DFT results

Ba4Y2Au2ThO8 (C2/m); r2SCAN; volume: 20.3 Å³/atom
CaGeO3 perovskite (Pnma), ion: H, by: interstitial, directions: 3; a learned potential (on structures that it relaxed and DFT didn't); migration barrier for interstitial H in all three directions, by a learned potential: 0.55 eV
InGaTe2 (R3m); HSE06; computed least direct gap: 0.94 eV; computed band gap with spin-orbit coupling: 0.75 eV
Rb3Nb8O12 (P4mm); r2SCAN; formation energy: -2.34 eV/atom
YAu2 (I4/mmm); r2SCAN; computed band gap: 0.00 eV
CsY3Te4 (R-3m); PBEsol; volume: 32.6 Å³/atom
Cu2Ga2Te3S (C2); r2SCAN+rVV10; computed band gap: 0.81 eV
LiZnGaSi3S3 (P2/m); r2SCAN+rVV10; density: 3.00 g/cm³; energy above competing phases: 26 meV/atom; cohesive energy: 4.05 eV/atom
NiNbF8 (P-1); r2SCAN+rVV10 (remark: the magnetic order is undecided); largest atomic moment: 1.61 μB; magnetisation: 0.09 T; lead of parallel spins over the best other order: 0.0 meV per magnetic atom
RbLi2Bi2SbTe3Se3 (C2/m), (001) slab; r2SCAN+rVV10; semilocal ionisation energy: 2.00 eV; semilocal electron affinity: 0.79 eV
NaNi2Al2Ge2SbO12 (P-1); r2SCAN+U; largest atomic moment: 1.69 μB; magnetisation: 0.00 T; lead of parallel spins over the best other order: -2 meV per magnetic atom
Cs4Zn3As2S2 (Cccm), start: r²SCAN; G₀W₀@r2SCAN; least direct gap by G0W0 from r2SCAN: 2.70 eV; excess of the least direct gap over the band gap by G0W0 from r2SCAN: 0.00 eV
Sb(N3)3 (R-3), (01-15) surface; r2SCAN+rVV10; surface energy: 0.19 J/m2
LiInSiTeSe3 (P1); the study of doping limits (r2SCAN+rVV10, against HSE06's band edges); p-type doping limit above the valence-band top: 0.88 eV; n-type doping limit below the conduction-band bottom: 1.27 eV; lower doping limit: 0.88 eV
RbTaNb2O8 (Cmcm), (010) surface; band alignment in G0W0 (on r2SCAN's bands); ionisation energy by G0W0 at the most stable face: 6.36 eV; electron affinity by G0W0: 1.66 eV
Mg7TeI12 (R-3), (21-31) slab; r2SCAN+rVV10; surface energy: 0.27 J/m2